According to r2SCAN + spin-orbit coupling, Cu3AsSe2S2 (C2) (remark: The undoped crystal's own electrons and holes change the coefficient by 10 μV/K or more up to 10²¹ per cm³ at 300 K, up to 10²¹ at 600 K and up to 10²¹ at 900 K, and the second set's often at heavier doping and lower temperature too. Those values hang on the overlap, and on giving electrons and holes the same relaxation time. r2SCAN can close a real gap. HSE06 gives these bands a gap of 0.21 eV) has a thermopower S (undoped, best-conducting direction, 300 K) of 30 μV K⁻¹, a thermopower S (undoped, best-conducting direction, 600 K) of 35 μV K⁻¹, a thermopower S (undoped, best-conducting direction, 900 K) of 30 μV K⁻¹, a 300 K undoped thermopower along the axis of second-highest σ of 22 μV K⁻¹, a 600 K undoped thermopower along the axis of second-highest σ of 28 μV K⁻¹ and a 900 K undoped thermopower along the axis of second-highest σ of 33 μV K⁻¹.

At the r2SCAN + spin-orbit coupling level, WSeS (P-3m1) (remark: The undoped crystal's own electrons and holes change the coefficient by 10 μV/K or more up to 10¹⁸ per cm³ at 600 K and up to 10¹⁹ at 900 K, and the second set's often at heavier doping and lower temperature too. Those values hang on the gap, and on giving electrons and holes the same relaxation time. r2SCAN usually makes a gap too narrow. HSE06 gives these bands a gap of 0.96 eV) shows a Seebeck coefficient along a at zero doping and T = 600 K of -179 μV K⁻¹ and a Seebeck coefficient along a at zero doping and T = 900 K of -146 μV K⁻¹.

At the r2SCAN + spin-orbit coupling level, orthorhombic MgSr₂AsP (No. 36) shows a 900 K thermoelectric power (TEP) without doping of -380 μV K⁻¹.

According to r2SCAN + spin-orbit coupling, tetragonal aluminum antimonide (No. 136) (remark: The undoped crystal's own electrons and holes change the coefficient by 10 μV/K or more up to 10¹⁸ per cm³ at 900 K, and the second set's often at heavier doping and lower temperature too. Those values hang on the gap, and on giving electrons and holes the same relaxation time. r2SCAN usually makes a gap too narrow. HSE06 gives these bands a gap of 1.12 eV) has a Seebeck coefficient along a at zero doping and T = 600 K of -299 μV K⁻¹, a Seebeck coefficient along a at zero doping and T = 900 K of -203 μV K⁻¹, an intrinsic c-axis thermopower at 600 K of -400 μV K⁻¹ and an intrinsic c-axis thermopower at 900 K of -327 μV K⁻¹.

At the r2SCAN + spin-orbit coupling level, orthorhombic MgBa₂As₂ (No. 36) (remark: The undoped crystal's own electrons and holes change the coefficient by 10 μV/K or more up to 10¹⁸ per cm³ at 900 K, and the second set's often at heavier doping and lower temperature too. Those values hang on the gap, and on giving electrons and holes the same relaxation time. r2SCAN usually makes a gap too narrow. HSE06 gives these bands a gap of 1.40 eV) shows a 600 K thermoelectric power (TEP) without doping of -323 μV K⁻¹ and a 900 K thermoelectric power (TEP) without doping of -291 μV K⁻¹.

According to HSE06 + spin-orbit coupling, In2GeS4 (Pnma) has a Seebeck coefficient along a at zero doping and T = 900 K of -770 μV K⁻¹, a Seebeck coefficient Sb of the undoped material at 900 K of -213 μV K⁻¹ and an intrinsic c-axis thermopower at 900 K of -632 μV K⁻¹.

According to r2SCAN + spin-orbit coupling, tetragonal Zr₃Ba₄S₁₀ (No. 139) (remark: The undoped crystal's own electrons and holes change the coefficient by 10 μV/K or more up to 10¹⁸ per cm³ at 600 K and up to 10¹⁹ at 900 K, and the second set's often at heavier doping and lower temperature too. Those values, of which some even have their sign reversed, hang on the gap, and on giving electrons and holes the same relaxation time. r2SCAN usually makes a gap too narrow. HSE06 gives these bands a gap of 1.18 eV) has a 600 K thermoelectric power (TEP) without doping of -489 μV K⁻¹ and a 900 K thermoelectric power (TEP) without doping of -330 μV K⁻¹.

According to HSE06 + spin-orbit coupling, tetragonal SnMgAg₂S₄ (No. 111) has a 900 K thermoelectric power (TEP) without doping of -641 μV K⁻¹.

According to r2SCAN + spin-orbit coupling, hexagonal SnHgCa (No. 186) (remark: The undoped crystal's own electrons and holes change the coefficient by 10 μV/K or more up to 10²⁰ per cm³ at 300 K, up to 10²⁰ at 600 K and up to 10²⁰ at 900 K, and the second set's often at heavier doping and lower temperature too. Those values, of which some even have their sign reversed, hang on the overlap, and on giving electrons and holes the same relaxation time. r2SCAN can close a real gap. HSE06 gives these bands no gap) has a 300 K thermoelectric power (TEP) without doping of -43 μV K⁻¹, a 600 K thermoelectric power (TEP) without doping of -57 μV K⁻¹ and a 900 K thermoelectric power (TEP) without doping of -64 μV K⁻¹.

At the r2SCAN + spin-orbit coupling level, rhombohedral In₃Bi₃S₈ (No. 166) (remark: The undoped crystal's own electrons and holes change the coefficient by 10 μV/K or more up to 10²¹ per cm³ at 300 K, up to 10²¹ at 600 K and up to 10²¹ at 900 K, and the second set's often at heavier doping and lower temperature too. Those values, of which some even have their sign reversed, hang on the overlap, and on giving electrons and holes the same relaxation time. r2SCAN can close a real gap. HSE06 gives these bands no gap) shows a Seebeck coefficient along a at zero doping and T = 300 K of -3 μV K⁻¹, a Seebeck coefficient along a at zero doping and T = 600 K of -5 μV K⁻¹, a Seebeck coefficient along a at zero doping and T = 900 K of -6 μV K⁻¹, an intrinsic c-axis thermopower at 300 K of -1 μV K⁻¹, an intrinsic c-axis thermopower at 600 K of -3 μV K⁻¹ and an intrinsic c-axis thermopower at 900 K of -5 μV K⁻¹.

According to r2SCAN + spin-orbit coupling, monoclinic GaNa₅Ge₂ (No. 11) (remark: The undoped crystal's own electrons and holes change the coefficient by 10 μV/K or more up to 10¹⁹ per cm³ at 600 K and up to 10²⁰ at 900 K, and the second set's often at heavier doping and lower temperature too. Those values, of which some even have their sign reversed, hang on the gap, and on giving electrons and holes the same relaxation time. r2SCAN usually makes a gap too narrow. HSE06 gives these bands a gap of 0.38 eV) has a thermopower S (undoped, best-conducting direction, 300 K) of -580 μV K⁻¹, a thermopower S (undoped, best-conducting direction, 600 K) of -320 μV K⁻¹, a thermopower S (undoped, best-conducting direction, 900 K) of -248 μV K⁻¹, a 300 K undoped thermopower along the axis of second-highest σ of -426 μV K⁻¹, a 600 K undoped thermopower along the axis of second-highest σ of -252 μV K⁻¹ and a 900 K undoped thermopower along the axis of second-highest σ of -186 μV K⁻¹.

At the HSE06 + spin-orbit coupling level, rhombohedral InCdSbSe (No. 160) shows a Seebeck coefficient along a at zero doping and T = 300 K of -35 μV K⁻¹, a Seebeck coefficient along a at zero doping and T = 600 K of -6 μV K⁻¹, a Seebeck coefficient along a at zero doping and T = 900 K of 0 μV K⁻¹, an intrinsic c-axis thermopower at 300 K of -399 μV K⁻¹, an intrinsic c-axis thermopower at 600 K of -275 μV K⁻¹ and an intrinsic c-axis thermopower at 900 K of -238 μV K⁻¹.

According to r2SCAN + spin-orbit coupling, RhSbP (P21/c) (remark: The undoped crystal's own electrons and holes change the coefficient by 10 μV/K or more up to 10¹⁸ per cm³ at 600 K and up to 10¹⁹ at 900 K, and the second set's often at heavier doping and lower temperature too. Those values hang on the gap, and on giving electrons and holes the same relaxation time. r2SCAN usually makes a gap too narrow. HSE06 gives these bands a gap of 0.71 eV) has a 300 K thermoelectric power (TEP) without doping of 286 μV K⁻¹, a 600 K thermoelectric power (TEP) without doping of 170 μV K⁻¹ and a 900 K thermoelectric power (TEP) without doping of 121 μV K⁻¹.

At the r2SCAN + spin-orbit coupling level, tetragonal Ca₄SbAsO (No. 107) shows a Seebeck coefficient along a at zero doping and T = 900 K of -234 μV K⁻¹ and an intrinsic c-axis thermopower at 900 K of -106 μV K⁻¹.

According to r2SCAN + spin-orbit coupling, tetragonal silver zinc tin sulfide (No. 82) (remark: The undoped crystal's own electrons and holes change the coefficient by 10 μV/K or more up to 10¹⁸ per cm³ at 900 K, and the second set's often at heavier doping and lower temperature too. Those values hang on the gap, and on giving electrons and holes the same relaxation time. r2SCAN usually makes a gap too narrow. HSE06 gives these bands a gap of 1.63 eV) has a Seebeck coefficient along a at zero doping and T = 600 K of -572 μV K⁻¹, a Seebeck coefficient along a at zero doping and T = 900 K of -387 μV K⁻¹, an intrinsic c-axis thermopower at 600 K of -561 μV K⁻¹ and an intrinsic c-axis thermopower at 900 K of -402 μV K⁻¹.

At the r2SCAN + spin-orbit coupling level, Sc4GeTe4 (C2/m) (remark: The undoped crystal's own electrons and holes change the coefficient by 10 μV/K or more up to 10²⁰ per cm³ at 300 K, up to 10²⁰ at 600 K and up to 10²⁰ at 900 K, and the second set's often at heavier doping and lower temperature too. Those values, of which some even have their sign reversed, hang on the overlap, and on giving electrons and holes the same relaxation time. r2SCAN can close a real gap. HSE06 gives these bands no gap) shows a thermopower S (undoped, best-conducting direction, 300 K) of -19 μV K⁻¹, a thermopower S (undoped, best-conducting direction, 600 K) of -42 μV K⁻¹, a thermopower S (undoped, best-conducting direction, 900 K) of -47 μV K⁻¹, a 300 K undoped thermopower along the axis of second-highest σ of -28 μV K⁻¹, a 600 K undoped thermopower along the axis of second-highest σ of -31 μV K⁻¹ and a 900 K undoped thermopower along the axis of second-highest σ of -35 μV K⁻¹.